With HSE06 hybrid DFT, we obtain for fluorite-type terbium(IV) oxide (4f in valence) a spin moment of Tb of 6.61 μB. In the lab, TbO2 (Fm-3m) shows an ordered moment of 6.25 μB (for Tb).